the study of adsorption in BEEF-vdW (on RPBE's structures) gives a (11$\bar{2}$0)-oriented surface of Ti$_{2}$Ta$_{3}$Mo$_{4}$ (#164) a spread of the adsorption energy of CO over BEEF-vdW's ensemble of 0.20 eV.

the study of adsorption in BEEF-vdW (on RPBE's structures) gives a (0001)-oriented surface of hexagonal Al3Pd2Ho (No. 191) (slab: large) a spread of the adsorption energy of CO over BEEF-vdW's ensemble of 0.13 eV.